Simulation summary

r2SCAN predicts that Ti substituting for Si at the coincidence interface of C54 TiSi2(001) with Ru(0001) (most stable site, one antisite atom per 0.79 nm², matched at 1:3 surface cells, rotated by 29.9°, Ru strained by 2% and 1.4%, with a the shortest axis and c the longest) (remark: an idealized interface, with no sites tried inside the Ru) has a nearest-neighbor Ti-Ru distance from the antisite atom of 2.56 angstrom, a nearest-neighbor Ti-Si distance from the antisite atom of 2.59 angstrom, a minimum Ti-Ti interatomic distance measured from the antisite atom of 2.67 angstrom, a Bader charge on the Ti antisite atom of 1.18 e and a Voronoi cell volume of the Ti antisite atom of 14.1 Å^3.